First-principles data

| Compound | Symmetry | Theory | Formation energy [eV per atom] |
|---|---|---|---|
| ScCrW4 | Cm | HSE06 | 0.3 |
| SrMg2CrN4 | Pmn21 | r2SCAN | -0.9 |
| CoZr3 | Cmcm, orthorhombic | r2SCAN+rVV10 | -0.1 |
| MoNbS3Se | Cm, monoclinic | rVV10 | -1.0 |